DFT results

Formula  Case  Method  Remark  Vacuum level with the adsorbate relative to that of the adsorbate-free surface [eV]
α-cristobalite SiO2(101) with 4.9 single silanols per nm²  adsorbed product of the step O-Mo(NtBu)2(NMe2)* + H2O → O-Mo(NtBu)2(OH)* + HNMe2 (earlier: Mo(NtBu)2(NMe2)2 binds at O-H and loses NMe2 as HNMe2), coverage 0.61 per nm²  r²SCAN on r²SCAN+rVV10 geometries  the product may have lower forms  -0.68